tetragonal Nb$_{3}$VRh$_{4}$ in I4/mmm, no. 139 by PBEsol -> density of states within about 0.2 eV of the Fermi level 0.902 states/eV per atom
Ru3Pt5 in Cmmm, on the lattice of Ru3Ni5 by PBEsol -> density of states within about 0.2 eV of the Fermi level 0.905 states/eV per atom